First-principles data

1. tetragonal K2Sn2O3 in P42/nnm, no. 134: DFT (r2SCAN) net moment 0.00 μB/atom
2. trigonal YSGG in P31m, no. 157: DFT (r2SCAN) net moment 0.00 μB/atom